Task: estimate the r²SCAN result for Y8Th3Co6Cd2 in Cm.
Answer: calculated band gap 0.00 eV